Formula; Case; Theory; Remark; Result
low-cristobalite SiO2 (101) facet terminated by single silanols at 4.9/nm²; Cl atom (bonded to B) of intact adsorbed BCl3, coverage 0.61 per nm²; r2SCAN+rVV10; -; "bond length d(Cl-B) 1.81 Å; height above the topmost non-hydrogen atom of the adsorbate-free surface 2.3 Å"
bare a-InGaZnO4; Cl atom (bonded to B) of intact adsorbed BCl3, coverage 0.86 per nm²; r2SCAN+rVV10; "one small patch, and a learned potential made the glass; partly dissociated, with a bond stretched by over 18%; at best metastable, as a reacted form is lower"; "bond length d(Cl-B) 1.77 Å; height above the topmost non-hydrogen atom of the adsorbate-free surface 1.9 Å"
uncovered (110) face of molybdenum; "Cl atom (in BCl2; bonded to B, and to Mo of the surface) of the adsorbed product of the step BCl3 → BCl2* + Cl*, coverage 0.89 per nm²"; r2SCAN+rVV10; the product may have lower forms; "bond length d(Cl-B) 1.85 Å; bond length between adsorbate Cl and surface Mo 2.68 Å; height above the topmost non-hydrogen atom of the adsorbate-free surface 2.7 Å"